## hexagonal lanthanum sesquioxide, La-vacancy-assisted migration of La-site Be, path: the lowest for long-range travel within one plane, charge -4
r²SCAN results
remark: the pair may not be bound; a rival form or path lies close; it may have changed its form; not checked against measurements
migration barrier E$_m$ (ε$_{biaxial}$ = +2%, (001) plane): 0.423 eV